ordered Hf0.5Ti0.5O2 [I-4m2, no. 119] by r2SCAN + SOC => valence-band spin splitting Δv 0.00 meV, spin splitting of the conduction band 0.00 meV
Sn2ZnNa6 [C2/m, no. 12] by r2SCAN + SOC => valence-band spin splitting Δv 0.00 meV, valence-band linear Rashba/Dresselhaus spin-splitting coefficient 0.00 eV Å, spin splitting of the conduction band 0.00 meV, conduction-band spin-splitting coefficient α 0.00 eV Å